Simulation summary

Q: What does a mean-field microkinetic model on r2SCAN+rVV10//rev-vdW-DF2 (worse than guessing on published processes) give for thermal (plasma-free) ALD of W on W(110), WOF₄ + Si₂H₆ chemistry (doses: 10 Pa for 2 s then 100 Pa for 10 s, with 5 s purges) (remark: this model missed its lab check; some by-products' volatility is assumed; saturation is unsure, as dense layers rebuild the surface; no growth of W, with solid SiO2 favoured; that may be false, as this functional puts deposition too far uphill; the outcome rests on a by-product's vapour pressure, which is very unsure)?
A: The net W growth per cycle (200 °C) is 0.072 atoms/nm².